Calculated properties

HSE06 on r2SCAN geometries (VASP) gives Sc on Si's site at the coherent twin boundary on (111) in Si (Fd$\bar{3}$m, no. 227) (charge -1) (remark: not checked against measurements; a lower structure may be missing) a segregation energy at the site closest to the fault plane (negative = bound) of -0.043 eV and a ΔE$_{seg}$ (most favorable site near the fault, negative = segregation favored) of -0.041 eV.

r2SCAN meta-GGA predicts that P substituting for Co at the Σ5 (310)[001] symmetric tilt grain boundary in fluorite CoSi2 (1.12 solute atoms per nm²) (remark: not checked against measurements; a lower structure may exist) has an E$_{seg}$ at the most stable site vs. the same site type in bulk CoSi$_{2}$ (negative if bound) of -0.59 eV.

HISS predicts that one added water molecule (whole or as two hydroxyls) in amorphous In-Zn oxide (In:Zn = 1:3) (Fermi level at the conduction band minimum, against water vapour) (remark: a learned potential made the glass; not checked against measurements, and a related check on crystals missed; without dispersion) has a standard deviation over sites beside voids of the formation energy (charge 0, as two hydroxyls) of 0.26 eV.

r2SCAN meta-GGA predicts that a substitutional nitrogen impurity (N_O) in amorphous In-Ga-Zn-O of composition In:Ga:Zn = 2:2:1 (at an O site originally bonded to In at 2.12 Å, Zn at 2.13 Å, In at 2.19 Å, In at 2.25 Å) (remark: a learned potential made the glass; not checked against measurements, and a related check on crystals missed; the RPA puts such levels lower in energy; one site in one model) has an E$_{CBM}$ - E(+1/-1) of 0.66 eV.

HSE06 on r2SCAN+rVV10 geometries gives a freestanding (011)-oriented Hf$_{0.5}$Zr$_{0.5}$O$_{2}$ thin film 8 cation layers thick, cut from the ferroelectric orthorhombic Pca2_1 phase (polar axis c, Hf and Zr in alternate planes, with 3 × (O replaced by NH) on each face per 37 Å² cell) (remark: not checked against measurements; includes the effect of the field from its faces' net charge; it may have no barrier to the lower form; only metastable) an area-normalized excess energy ΔE/2A (average of both faces, relative to the crystal and free NH$_{3}$ and H$_{2}$O at 0 K) of 2.855 J/m² and a relative energy ΔE with the bulk m-phase (P21/c) and isolated NH$_{3}$ and H$_{2}$O at 0 K as reference states of 901.4 meV per cation.

binary-encounter-Bethe (BEB) theory on Hartree-Fock orbitals with an ωB97M-V threshold gives gaseous SnCl2(NEt2) (name: dichloro(diethylamido)tin) (remark: not checked against measurements) a maximum total electron-impact ionization cross section of 22.3 Å² and an electron ionization (EI) cross-section peak energy of 70 eV.

r2SCAN meta-GGA predicts that zinc on the silicon site (Zn$_{Si}$) in β-Si$_{3}$N$_{4}$ (charge -2, atom: N with 2 Si at 1.65 Å and 1 Zn at 1.93 Å, 1.9 Å from the defect) has a N Bader charge q (ground state) of -2.19 e and a shift in the QTAIM atomic charge of N from its value in the defect-free crystal of 0.14 e.

r2SCAN with semicore states predicts that an In atom (bonded to 5 O at 2.08 to 2.18 Å) in amorphous phase of InGaZnO$_{4}$ (270 K/ps quench) (defect-free, quenched sample 4) (remark: such values missed their lab check, which had only other elements; a learned potential made the glass) has an indium-115 quadrupolar coupling C_Q of 260 MHz.

r2SCAN meta-GGA gives wurtzite-type AlN with magnesium substituted on 8.33% and germanium on 8.33% of the cation sites (stress-free, one quasi-random Al40Mg4Ge4N48 cell, single domain) (remark: not checked against measurements) a C$_{11}$ of 383 GPa, a C$_{12}$ of 131 GPa, a C$_{13}$ of 101 GPa, a C$_{33}$ of 359 GPa and a C$_{44}$ of 115 GPa.

rev-vdW-DF2 gives pseudomorphic W on Mo(100) (remark: the same calculation in r2SCAN+rVV10 missed its lab check on wetting) a ΔE$_{f}$ (ML 1) per atom vs. unstrained bulk metal, negative for wetting of 0.38 eV, an energy change per atom on transferring metal from its unstrained bulk to monolayer 2 of 0.06 eV, an energy change per atom on transferring metal from its unstrained bulk to monolayer 3 of -0.02 eV, a Δγ = (E$_{ML}$/sub − E$_{sub}$ − N E$_{bulk}$)/A of 0.62 J/m², a per-atom atomization energy of the first adsorbed monolayer, to free atoms and the bare substrate of 8.35 eV and an energy per atom for the first ML to go subsurface, under the outermost substrate layer of -0.42 eV.

optB88-vdW//rev-vdW-DF2 predicts that atomic O adsorbed on Mo(110) precovered with 1.1 PhEt per nm² (1.75 nm² cell, PhEt: ethylbenzene) (remark: the same calculation in rev-vdW-DF2 missed its lab check on clean surfaces) has a formation energy (reference species: H$_{2}$O(g), H$_{2}$(g)) of -1.94 eV.

r2SCAN-D4//ωB97X-D3(BJ) predicts that gaseous HNSi (name: iminosilylene) (remark: not checked against measurements; more diffuse functions might bind the anion more; the ion is at best metastable) has an anion vertical detachment energy of 0.40 eV.